[r²SCAN+rVV10] a-HfO2 (6.7 OH/nm²), reaction Hf(NMe2)4 → HfC8H24N4(H)* (in which the surface's O-H bond parts, with what it took from the surface in brackets; Hf(NMe2)4 = tetrakis(dimethylamido)hafnium) at a full inhibitor layer of pinacolborane (bound by HBpin + H* → BC6H12O2* + H2; 3.3 per nm²), less one molecule per cell,, 1.19 nm² cell (remark: one patch of a glass that a learned potential made): Bader charge on the reacting O atom in the transition state = -1.31 e, Bader charge on the reacting H atom in the transition state = 0.58 e, Bader charge on the reacting N atom in the transition state = -1.17 e